Compound & System & Theory & Remark & Ru 3d5/2 relative binding energy (substrate line set to zero) [eV] \\
\hline
bare RuAl(110) & surface Ru atom (bonded to 6 Al and 4 Ru, and to Cl of the adsorbate; 0.1 Å above the adsorbate-free surface's top heavy atom) beside intact adsorbed SiMe3Cl, coverage 1.00 per nm² & RPBE ΔSCF on r2SCAN+rVV10 geometries & its lab check passed, but had no case like this; at best metastable, as a reacted form is lower & 0.03 \\